Computed values

* amorphous InGaZnO₄ with a low mass density of 4.75 g cm⁻³, O atom (bonded to 1 In, 1 Ga and 1 Zn at 1.85 to 2.11 Å), pristine, quenched model 4: HSE06 on r2SCAN geometries (remark: such values missed their lab check; a learned potential made the glass) ¹⁷O quadrupole coupling C_Q (eQV_zz/h) 3.22 MHz